{"formula": "ZrRuTe", "sg": "F-43m", "xc": "DD-RSH-CAM with spin-orbit coupling", "calculated DD-RSH-CAM minimum direct gap minus fundamental gap [eV]": 0.00}